DFT results

At the r²SCAN+DMFT at 600 K with a fixed double counting level, Y2Co3Al (R-3m, #166) (double counting: fixed, bands: r2scan, kelvin: 600) shows a DMFT magnetic-ion character of the band-edge states (lesser of the two edge values, 0 if there is no gap or a broad band defines it) of 0.00 %.